Sc2Pd3Sn2 (R3m), (11-20) surface, 9.1 Å film by hybrid DFT (HSE06) => calculated band gap 0.00 eV